N in-diffusion saddle point at the (10-11)-oriented Ru surface, the least strongly bound of 4.5 N/nm² adsorbed atoms (3 per cell), the others staying on the surface, on the path between its preferred site in the top 2.15 Å and its preferred site 2.15 to 4.3 Å below the surface by rev-vdW-DF2 → greatest distance moved by a host atom under the combined influence of the cell's N atoms 0.33 angstrom, host-lattice strain energy per cell due to all N atoms 1.93 eV
interstitial N in the Mo(111) subsurface, 9.7 N/nm² adlayer (5 per cell), weakest-bound atom placed in its most stable position 2.15 to 4.3 Å beneath the surface, all others adsorbed by rev-vdW-DF2 (remark: the layer reconstructs the surface, and other reconstructions may be lower) → greatest distance moved by a host atom under the combined influence of the cell's N atoms 1.56 angstrom, host-lattice strain energy per cell due to all N atoms 5.19 eV